r²SCAN gives cleavage along the (210) plane of zirconium mononitride in Fm-3m, #225 (interlayer spacing 1.03 Å at the cut, mixed Zr/N termination on both faces) (remark: r2SCAN probably overstates the clean faces' magnetism) a decohesion stress at 1.05 Å opening without atomic relaxation of 26.3 GPa, a decohesion stress at 1.4 Å opening without atomic relaxation of 17.5 GPa, a decohesion stress at 1.9 Å opening without atomic relaxation of 8.40 GPa, a decohesion stress at 2.6 Å opening without atomic relaxation of 3.56 GPa and a decohesion stress at 3.6 Å opening without atomic relaxation of 1.51 GPa.
r²SCAN gives cleavage along the (100) plane of aluminium phosphide in F-43m, #216 (fracture surfaces ending in Al and P layers respectively, originally 1.37 Å apart) a decohesion stress at 1.05 Å opening without atomic relaxation of 31.4 GPa, a decohesion stress at 1.4 Å opening without atomic relaxation of 23.1 GPa, a decohesion stress at 1.9 Å opening without atomic relaxation of 11.0 GPa, a decohesion stress at 2.6 Å opening without atomic relaxation of 3.67 GPa and a decohesion stress at 3.6 Å opening without atomic relaxation of 1.28 GPa.
r²SCAN predicts that cleavage along the (001) plane of titanium disilicide in Cmcm, #63 (C49 phase in the a < c < b setting, cut between layers 1.78 Å apart, mixed Ti/Si termination on both surfaces) has a decohesion stress at 0.15 Å opening without atomic relaxation of 17.8 GPa, a decohesion stress at 0.3 Å opening without atomic relaxation of 28.8 GPa, a decohesion stress at 0.45 Å opening without atomic relaxation of 34.3 GPa, a decohesion stress at 0.55 Å opening without atomic relaxation of 35.4 GPa, a decohesion stress at 0.6 Å opening without atomic relaxation of 35.1 GPa and a decohesion stress at 0.8 Å opening without atomic relaxation of 27.8 GPa.
r²SCAN predicts that cleavage along the (210) plane of titanium monocarbide in Fm-3m, #225 (interlayer spacing 0.97 Å at the cut, mixed Ti/C termination on both faces) has a decohesion stress at 0.15 Å opening without atomic relaxation of 25.2 GPa, a decohesion stress at 0.3 Å opening without atomic relaxation of 38.1 GPa, a decohesion stress at 0.45 Å opening without atomic relaxation of 43.4 GPa, a decohesion stress at 0.55 Å opening without atomic relaxation of 44.2 GPa, a decohesion stress at 0.6 Å opening without atomic relaxation of 44.1 GPa and a decohesion stress at 0.8 Å opening without atomic relaxation of 40.9 GPa.